- Pd5HgP (space group P4/mmm): DFT (PBEsol) resistivity at 300 K 10.4 μΩ cm